DFT results

clean Si(001)-2×1, band of the twist of SiH2 bonded to Ge and Si (mixed with the rock of SiH3 bonded to Si; one mode per cell) at the reacting site after the step Si2H6(g) → Si2H5* + H* (at neighbouring atoms of two dimers in one row (bare Si and bare Ge)), 2.4 nm² cell by rev-vdW-DF2 (remark: not checked against measurements; the product may have lower forms) => infrared intensity (per cell, field normal to the surface) 5.3 km/mol
bare W(110) slab, bis(ethylcyclopentadienyl)ruthenium adsorbed on a full inhibitor layer of butanal (bound by butanal → C4H7O* + ½ H2; 4.0 per nm²), less one molecule per cell,, 1.48 nm² periodic slab model by r²SCAN+rVV10 => shortest distance from the molecule's H to the surface's W 2.86 Å, height of the precursor's Ru above the undisturbed layer's top heavy atom 0.8 Å, net Bader charge of the adsorbed molecule 0.01 e
the gas-phase dissociative electron attachment e⁻ + InMe2(OH) → InMe2 + OH⁻ by B2GP-PLYP-D3(BJ)//ωB97X-D3(BJ) (remark: not checked against measurements) => thermochemical threshold energy at 0 K 2.23 eV
amorphous In-Ga-Zn oxide (In:Ga:Zn = 4:2:3), In atom (bonded to 6 O; 3.90 Å from the defect) at interstitial H (charge -1; as H on metal; nearest metals In at 1.9 Å, Ga at 2.0 Å, Ga at 2.1 Å, Ga at 2.8 Å and Zn at 3.4 Å) by LAK on r²SCAN geometries (remark: such values missed their lab check, which had only other elements; a learned potential made the glass; usually not the lowest form at this charge) => quadrupole coupling C_Q of ¹¹⁵In 137 MHz
silicon-doped HfO₂ in the polar Pca2_1 phase, Si on 6.25% of cation sites, -3% biaxial strain relative to the polar phase's (001) plane, lowest-energy orientation for this phase, one Hf₃₀Si₂O₆₄ SQS cell by r²SCAN+rVV10 (remark: not checked against measurements) => energy relative to the polar Pca21 film -15.2 meV per formula unit
F atom loss from gaseous MoH₂F to form MoH₂ by r²SCAN-D4//ωB97X-D3(BJ) (remark: not checked against measurements) => bond dissociation energy at 0 K 5.25 eV
H_i in low-density a-InGaZnO₄ (ρ = 5.24 g/cm³), average of O sites with first-shell composition Ga1Zn2 by r2SCAN (remark: a learned potential made the glass; not checked against measurements) => energy relative to the average O site (charge +1) -0.18 eV
aminated monoclinic HfO2(001), with 3.8 bridging NH2 and 3.8 bridging OH per nm², O atom (bonded to H and C; donating an H bond to O) of intact adsorbed acetic acid, coverage 0.95 per nm² by PBEsol ΔSCF on r²SCAN+rVV10 geometries (remark: not checked against measurements; the surface is metastable, as it has a lower form; at best metastable, as a reacted form is lower; a bond of the surface opens) => core-level O 1s binding-energy shift (relative to O bonded to H and C in gaseous AcOH) -2.87 eV
sinoite (Si₂N₂O), P_Si, charge 0, spin 1/2, about C1 symmetry, nucleus: Si with 1 O at 1.65 Å and 3 N at 1.72 to 1.73 Å, 3.02 Å from the atom with the most spin by HSE06 (remark: this charge is never the stable one; the isotropic part lacks core polarization) => isotropic ²⁹Si hyperfine coupling a 6.13 MHz, axial ²⁹Si hyperfine coupling b (A∥ = a + 2b) -0.96 MHz
gaseous c-C6H12, name: cyclohexane by r²SCAN-D4//ωB97X-D3(BJ) (remark: this method's mean absolute error is over its lab check's limit) => vertical ionization energy 9.95 eV
H₃PO₄-mediated Si–O bond hydrolysis in Si(OH)₂F–OSiH₃ (SiO₂ cluster model) in water, microsolvated by 3 extra waters, 1 mol/L etchant, associative route by PBE0-D3(BJ)/SMD//B3LYP-D4 (remark: this method missed its lab check; a structure keeps a stray imaginary mode) => Gibbs energy of the third intermediate relative to the separated reactants (adduct, 25 °C) 44.4 kJ/mol
alpha-Al, Pd–vacancy pair moving on the Al sublattice, path: the lowest for long-range travel by PBEsol (remark: a rival form or path lies close; this method missed its lab check) => lowest principal value of the saddle's elastic dipole less the ground state's orientation average (positive if it expands the crystal) -0.3 eV, middle principal value of the saddle's elastic dipole less the ground state's orientation average (positive if it expands the crystal) 3.1 eV, highest principal value of the saddle's elastic dipole less the ground state's orientation average (positive if it expands the crystal) 5.2 eV
NiSi2 (space group Fm-3m), (110) surface, fluorite-type structure, 17.1 Å slab, relaxed in the 1×1 cell, cut between atomic planes 1.90 Å apart, with Ni and Si outermost on both sides, for the outermost Si atom by r2SCAN => outward displacement from the bulk site 0.01 Å, lateral displacement from the bulk site 0.09 Å, Bader charge 0.24 e, shortest Si-Ni distance 2.384 Å
amorphous In-Ga oxide (In:Ga = 1:1), O atom (neighbours Ga at 1.84 Å (which has 3 O), Ga at 1.88 Å (4 O), In at 2.10 Å (5 O); 3.09 Å from the defect) at an O vacancy (charge +1; the missing O was bonded to 3 Ga; nearest metals Ga at 1.8 Å, Ga at 2.5 Å, Ga at 2.7 Å, In at 3.0 Å and Ga at 3.3 Å) by HSE06 on r²SCAN geometries (remark: not checked against measurements; a learned potential made the glass; it may ionize in a larger cell; this form is never the stable one in HSE06) => isotropic ¹⁷O hyperfine coupling -91.0 MHz, principal ¹⁷O hyperfine value (smallest in size) -83.0 MHz, principal ¹⁷O hyperfine value (middle in size) -84.0 MHz, principal ¹⁷O hyperfine value (largest in size) -105 MHz
diamond-cubic Ge (space group Fd-3m), Se on Ge's site, neutral by HSE06 (remark: rough, as its electronic state depends on the k-points; the force constants are rough) => stretching force constant between Se and Ge (the 4 nearest Ge) 2.6 eV/Å²
Mn substituting for Al at the Σ5 (310)[001] symmetric tilt grain boundary in CsCl-type RuAl, one solute atom per 0.84 nm² by PBEsol (remark: not checked against measurements; the host has moments that may be an artifact) => Rice-Wang change in the work of separation per solute atom (negative if embrittling) (solute at its most stable site on either fracture surface) 0.21 eV
VSi2 (space group P6222), H trapped at a vacancy of V, H next to 1 V and 2 Si by RPBE on rescaled r²SCAN geometries (remark: not checked against measurements) => binding energy of interstitial H to the vacancy (positive if they attract, without zero-point energy) 0.44 eV, binding energy of interstitial H to the vacancy (positive if they attract, with zero-point energy from r2SCAN) 0.47 eV
h-BN, N_B, at the measured lattice, charge 0, atom: N with 3 N at 1.48 Å, part of the defect by HSE06 ΔSCF on r²SCAN geometries (remark: such values missed their lab check) => core-level N 1s binding-energy shift (relative to the perfect crystal) 3.68 eV
overlayer of Al₂O₃ on (001)-oriented GaAs terminated by gallium atoms, model's 13 O atoms bonded to two Al and one Ga in the amorphous Al2O3 in a stack by PBEsol on HSE06 geometries (remark: atoms' shifts narrowly missed their lab check; one small model of the interface) => mean initial-state O 1s binding-energy shift (relative to the mean line inside the amorphous Al2O3) -0.09 eV, lowest initial-state O 1s binding-energy shift (relative to the mean line inside the amorphous Al2O3) -0.69 eV, highest initial-state O 1s binding-energy shift (relative to the mean line inside the amorphous Al2O3) 0.50 eV
Heusler ScCu2In (space group Fm-3m), averaged over orientations, single crystal with fully diffuse surfaces by r²SCAN + SOC + a Boltzmann size-effect model (remark: not checked against measurements; its bulk resistivity comes from a calculation that missed its lab check) => thin-film resistivity at 295 K (5 nm thick) 27.9 μΩ cm, thin-film resistivity at 295 K (10 nm thick) 21.1 μΩ cm, thin-film resistivity at 295 K (20 nm thick) 17.5 μΩ cm, thin-film resistivity at 295 K (50 nm thick) 15.4 μΩ cm
gaseous GeCl(OH), name: chloro(hydroxo)germanium by CCSD(T)//ωB97X-D3(BJ) (remark: not checked against measurements) => vertical ionization energy 10.67 eV, adiabatic ionization energy 10.04 eV, vertical electron affinity 0.51 eV, adiabatic electron affinity 0.76 eV, anion vertical detachment energy 1.00 eV
Ru (space group P63/mmc), in compression along [10-10], other stresses relaxed by r2SCAN (remark: not checked against measurements; approximate; only a few wavevectors were tested) => true stress at the first instability (by a soft phonon) 61.8 GPa, engineering compressive strain at the first instability 10.1 %
2H-WSe₂, Hf_W by HSE06 => zero phonon line (hole capture at charge -2) 0.76 eV, relaxation energy (hole capture at charge -2) 0.02 eV, emission peak if radiative (hole capture at charge -2) 0.74 eV, emission width at 300 K (hole capture at charge -2) 0.08 eV
C (space group Fd-3m), interstitial F, with the pure elements as reservoirs by rev-vdW-DF2 with HSE06 band edges (remark: a lower state may be missing; not checked against measurements) => formation energy with Fermi level in mid gap 10.65 eV, most stable charge with Fermi level in mid gap 1 e